FeGaO4(1 1 -1) surface (P21/c)
functional: DFT (r2SCAN)
ionization potential: 7.8 eV

K2NaFeO3(1 1 -1) surface (C2/m)
functional: DFT (r2SCAN)
ionization potential: 2.5 eV

BiGa2S4 (P4/nnc), (100) surface
functional: DFT (r2SCAN)
ionization potential: 6.5 eV

calcium difluoride(1 1 1) surface (Fm-3m)
functional: DFT (r2SCAN)
ionization potential: 8.5 eV
experimental value: CaF2 (Fm-3m): ionisation energy 11.96 eV (printed as work function, Fermi energy plus half the gap)

MgTa2O6 (Pbcn), (211) surface
functional: DFT (r2SCAN)
ionization potential: 6.9 eV

silicon(IV) oxide(1 1 0) surface (C2/m)
functional: r2SCAN+rVV10
ionization potential: 5.2 eV
experimental value: SiO2 (amorphous): ionisation energy 9.4 eV

Ba2GeAs2 (P21/c), (11-1) surface
functional: DFT (r2SCAN)
ionization potential: 3.0 eV

potassium tellurate(VI) (I4/mmm), (0 0 1) surface
functional: DFT (r2SCAN)
ionization potential: 4.1 eV

T′-lanthanum copper oxide(1 0 3) surface (I4/mmm)
functional: DFT (r2SCAN)
ionization potential: 5.2 eV

CsAsTeO6(0 1 1) surface (Imma)
functional: DFT (r2SCAN)
ionization potential: 4.8 eV

PbZrO4(0 1 0) surface (P2/c)
functional: r2SCAN+rVV10
ionization potential: 7.3 eV

rubidium triborate(1 0 0) surface (P212121)
functional: DFT (r2SCAN)
ionization potential: 5.7 eV

BiCuPtS3 (P212121), (001) surface
functional: r2SCAN+rVV10
ionization potential: 5.2 eV

dibarium germanate(0 0 1) surface (I4/mmm)
functional: r2SCAN+U
ionization potential: 3.1 eV

In2Ga4O9 (C2/m), (100) surface
functional: DFT-PBEsol
ionization potential: 6.8 eV

Cu3V2O8 (P-1), (001) surface
functional: DFT (r2SCAN)
ionization potential: 6.8 eV

alpha-PbO2-type titanium(IV) oxide(1 1 1) surface
functional: r2SCAN+rVV10
ionization potential: 7.5 eV
experimental value: TiO2 (anatase, I41/amd): ionisation energy 7.3 eV (valence band maximum relative to vacuum)

BiTa3O9(1 0 -2) surface (P21/m)
functional: DFT (r2SCAN)
ionization potential: 6.9 eV

ZnGaAsS(11-20) surface (R3m)
functional: r2SCAN+rVV10
ionization potential: 5.5 eV

rhombohedral thulium(III) carbodiimide(01-12) surface
functional: r2SCAN+rVV10
remark: 4f levels left out
ionization potential: 6.3 eV

K2Zn3Se4(0 0 1) surface (Ibam)
functional: r2SCAN+rVV10
ionization potential: 3.1 eV

Ca5MgO6(1 3 1) surface (C2/m)
functional: r2SCAN+rVV10
ionization potential: 4.3 eV

AgCdInSe3(0 1 0) surface (Cm)
functional: r2SCAN+rVV10
ionization potential: 5.7 eV

K2PbIn2O6(0 0 1) surface (C2/m)
functional: DFT (r2SCAN)
ionization potential: 2.6 eV

spinel dicobalt silicate(1 0 0) surface
functional: DFT (r2SCAN)
ionization potential: 5.8 eV

KCuZrS3(0 1 0) surface (Cmcm)
functional: r2SCAN+rVV10
ionization potential: 2.2 eV

AgAsS2 (R-3), (10-11) surface
functional: DFT (r2SCAN)
ionization potential: 5.3 eV

LiBa2ReN4 (P21/m), (10-1) surface
functional: DFT (r2SCAN)
ionization potential: 2.8 eV

Na2Pb2S3 (C2/m), (31-1) surface
functional: r2SCAN+rVV10
ionization potential: 4.6 eV

Ti2V4O9(1 0 -1) surface (C2/c)
functional: r2SCAN+U+rVV10
ionization potential: 3.7 eV

ThAl4C4(1 3 0) surface (I4/m)
functional: DFT (r2SCAN)
ionization potential: 4.2 eV

BeCdGe2P4 (I-42m), (102) surface
functional: DFT (r2SCAN)
ionization potential: 5.5 eV